Computed values

## Mg5CuAu4 (space group P4/mmm, #123)
DFT (r2SCAN) results
unscreened intraband plasma energy: 8.29 eV
unscreened plasma energy (minimum over polarisation directions): 8.17 eV
lowest plasmon energy: 7.85 eV
LSPR quality factor −ε′/ε″ (λ = 633 nm): 2.2
fraction of incident sunlight absorbed by an opaque specimen: 14 %
visible light transmission (VLT) through a 10 nm film: 24 %

## La4PtAl12 (space group Im-3m, #229)
DFT (r2SCAN) results
unscreened intraband plasma energy: 2.98 eV
lowest plasmon energy: 14.20 eV
LSPR quality factor −ε′/ε″ (λ = 633 nm): 0.11
fraction of incident sunlight absorbed by an opaque specimen: 38 %
visible light transmission (VLT) through a 10 nm film: 17 %
mean ε2 over 800–2500 nm (interband only, no Drude term): 43

## Sr2Zn4AlGe3 (space group P-4m2, #115)
DFT (r2SCAN) results
unscreened intraband plasma energy: 4.32 eV
unscreened plasma energy (minimum over polarisation directions): 1.34 eV
lowest plasmon energy: 13.51 eV
fraction of incident sunlight absorbed by an opaque specimen: 46 %
visible light transmission (VLT) through a 10 nm film: 22 %
spectral extent of optical hyperbolicity: 0.26 eV

## TaNb3Ga2 (space group Cmmm, #65)
DFT (r2SCAN) results
unscreened intraband plasma energy: 3.80 eV
unscreened plasma energy (minimum over polarisation directions): 3.42 eV
lowest plasmon energy: 19.39 eV
fraction of incident sunlight absorbed by an opaque specimen: 40 %
visible light transmission (VLT) through a 10 nm film: 17 %
spectral extent of optical hyperbolicity: 0.00 eV

## SrMg9Au2 (space group I41/amd, #141)
DFT (r2SCAN) results
unscreened intraband plasma energy: 3.53 eV
unscreened plasma energy (minimum over polarisation directions): 2.55 eV
lowest plasmon energy: 9.73 eV
LSPR quality factor −ε′/ε″ (λ = 633 nm): 1.2
fraction of incident sunlight absorbed by an opaque specimen: 24 %
visible light transmission (VLT) through a 10 nm film: 27 %

## HfTiCSe (space group P-6m2, #187)
DFT (r2SCAN) results
unscreened intraband plasma energy: 2.71 eV
unscreened plasma energy (minimum over polarisation directions): 2.20 eV
lowest plasmon energy: 8.76 eV
fraction of incident sunlight absorbed by an opaque specimen: 49 %
visible light transmission (VLT) through a 10 nm film: 42 %
spectral extent of optical hyperbolicity: 0.00 eV

## ScZnGa6 (space group Cmmm, #65)
DFT (r2SCAN) results
unscreened intraband plasma energy: 6.44 eV
unscreened plasma energy (minimum over polarisation directions): 5.89 eV
lowest plasmon energy: 14.00 eV
LSPR quality factor −ε′/ε″ (λ = 633 nm): 0.86
fraction of incident sunlight absorbed by an opaque specimen: 21 %
visible light transmission (VLT) through a 10 nm film: 11 %

## Mg2Ag5 (space group C2/c, #15)
DFT (r2SCAN) results
unscreened intraband plasma energy: 7.26 eV
unscreened plasma energy (minimum over polarisation directions): 6.26 eV
lowest plasmon energy: 7.59 eV
LSPR quality factor −ε′/ε″ (λ = 633 nm): 4.3
fraction of incident sunlight absorbed by an opaque specimen: 13 %
visible light transmission (VLT) through a 10 nm film: 42 %